Calculated properties

According to PBEsol, Ag6In2Ni3 (space group C2/m, No. 12) has a bulk elastic modulus of 132 GPa.

According to PBEsol, AlNbTa (space group P6_3/mmc, No. 194) has a bulk elastic modulus of 177 GPa.

According to rVV10, C12H8N2O4 (space group P-1, No. 2) has a bulk elastic modulus of 29 GPa.

At the MACE-MPA-0 (machine-learned potential) level, CoH5Sr2 (space group I4mm, No. 107) shows a bulk elastic modulus of 48 GPa.